BEEF-vdW gives SnCdCu2Se3Te (space group Cm) ((010) plane strained biaxially by -1.5%) (remark: without LO-TO splitting) a highest-frequency Γ mode without LO–TO splitting of 207 1/cm. PET-OMat-S (machine-learned potential) gives ScInSe2 (space group P63/mmc) (-2% biaxial strain in the (0001) plane) a minimum optical phonon frequency ω_min at the Γ point (imaginary modes negative) of 35.61 1/cm. DFT-HSE06 gives PtBaCs2O4 (space group I-4m2) a volume per atom of 20.5 A^3/atom. DFT-PBEsol gives PtPd3Si2 (space group I-42d) a bulk modulus B of 193 GPa. DFT-PBEsol predicts that CuTaTi2 (space group P4/mmm) (remark: doubtful: the cell is unstable against strain in DFT) has an elastic stiffness constant C11 of 154.5 GPa, an elastic stiffness constant C12 of 175.9 GPa, an elastic stiffness constant C13 of 122.1 GPa, an elastic stiffness constant C33 of 164.2 GPa and an elastic stiffness constant C44 of 74.69 GPa. MACE-MPA-0 (machine-learned potential) predicts that BaAg2SiSTe3 (space group Cm) has a minimum optical phonon frequency ω_min at the Γ point (imaginary modes negative) of 16.62 1/cm. HISS gives Cd6Zn2SSe7 (space group P3m1) (+4.5% biaxial strain in the (0001) plane) a volume per atom of 28.0 A^3/atom. GLLB-SC predicts that Ga3NP2 (space group I-4m2) has a calculated smallest valence-to-conduction band gap at the same k-point of 0.915 eV. DFT-r2SCAN predicts that PtHfSr2O6 (space group C2/m) ((001) plane strained biaxially by +1.5%) has a minimum optical phonon frequency ω_min at the Γ point (imaginary modes negative) of 45.06 1/cm, a one-third of the trace of the high-frequency dielectric tensor of 5.131 and a long-wavelength index of refraction (isotropic average) of 2.265. DFT-PBEsol gives Cu4Sc2Mg2B (space group I4/mmm) a formation energy from the elements of -0.03 eV atom⁻¹. SevenNet-0 (machine-learned potential) predicts that CdBa2Te2F2 (space group P-4m2) (with the lattice vectors of Ba2ZnTe2F2) has a minimum optical phonon frequency ω_min at the Γ point (imaginary modes negative) of 42.00 1/cm. SevenNet-0 (machine-learned potential) predicts that Al2InScN4 (space group P-4m2) (at 5 GPa) has a minimum optical phonon frequency ω_min at the Γ point (imaginary modes negative) of 118.5 1/cm. DFT-PBEsol predicts that Al5As3Sb2 (space group Imm2) has a calculated smallest valence-to-conduction band gap at the same k-point of 0.645 eV. rVV10 predicts that ScOCl (scandium oxychloride) (space group Pmmn) has a volume per atom of 18.6 A^3/atom. MACE-MPA-0+D3(BJ) (machine-learned potential) predicts that α-ZnP2 (space group P43212) (+3% shear strain between [001] and [100]) has a strain energy of 1.660 meV/atom and a stress in shear of 0.921 GPa. DFT-PBEsol gives In2GaP3 (space group I-4m2) (at 2 GPa) a calculated smallest valence-to-conduction band gap at the same k-point of 0.906 eV. DFT-r2SCAN gives Ni3MgS4 (space group P-43m) (+1.5% shear deformation between [001] and [110]) a mean nearest-neighbour distance of 2.269 Å, a smallest first-neighbour distance of magnesium of 2.325 Å and a distance from Mg to its farthest first-shell neighbor of 2.581 Å. DFT-HSE06 gives Si2N2O (space group Cmc21) (+1.6% biaxial strain in the (100) plane, other dimensions held) a calculated smallest valence-to-conduction band gap at the same k-point of 6.360 eV. DFT-HSE06 gives MnCu2SiSe4 (space group I-42m) (with the lattice vectors of Cu2CdSiSe4) a minimum optical phonon frequency ω_min at the Γ point (imaginary modes negative) of 60.04 1/cm. DFT-r2SCAN gives LuNaAs2O6 (space group R3) a hole effective mass (harmonic mean over directions) of 1.413 m0. DFT-HSE06 predicts that SnSrS2 (space group Cm) has a formation energy from the elements of -1.37 eV atom⁻¹. DFT-r2SCAN predicts that Ag2CS3 (space group P21/m) (remark: doubtful: it includes the strain energy of another functional's geometry) has a formation energy from the elements of 0.07 eV atom⁻¹. Stillinger-Weber (force field) predicts that Cd3Hg2Zn2Te7 (space group R3m) has an elastic stiffness constant C44 of 15.29 GPa, a Poisson's ratio ν_H in the Hill approximation of 0.324, a longitudinal wave speed c_L in a polycrystal of 3.292 km s⁻¹, a polycrystalline shear wave velocity of 1.680 km s⁻¹ and a Debye temperature from elastic wave velocities of 176.2 K. DFT-PBEsol predicts that Rb3SbTe3 (space group R3m) has an effective mass of electrons of 0.49 m0.